{"compound": "cubic AlCo2Ni", "space_group": "Fm-3m", "system": "-1.6% uniaxial strain parallel to [111]", "method": "SCAN", "density of states within about 0.2 eV of the Fermi level [states/eV per atom]": 0.309, "mean Fermi velocity [10⁵ m/s]": 5.247, "spin polarisation near the Fermi level [%]": 26.20, "largest spin moment on one atom [μB]": 1.238}
{"compound": "PdAg6", "space_group": "R-3m", "method": "vdW-DF-C09", "computed band gap [eV]": 0.00}
{"compound": "orthorhombic Mn2N", "space_group": "Pnnm", "system": "(001)-plane biaxial strain: +2%", "lab value": "unstrained Mn2N (ξ-Fe2N type, Pbcn): ordered moment = 1.4 μB (for Mn, 230 K, neutron diffraction)", "method": "AM05", "density of states within about 0.2 eV of the Fermi level [states/eV per atom]": 0.659, "spin polarisation near the Fermi level [%]": -13.13, "largest spin moment on one atom [μB]": 2.232}
{"compound": "tetragonal InN6Sc5", "space_group": "P4/mmm", "system": "(001)-plane biaxial strain: -2%", "method": "DFT (r2SCAN)", "lattice constant a [Å]": 3.141, "lattice constant c [Å]": 13.84, "density [g/cm³]": 5.154, "mean distance to the nearest neighbour [Å]": 2.221, "shortest distance from N to its first shell of neighbours [Å]": 2.221, "longest distance from N to its first shell of neighbours [Å]": 2.401}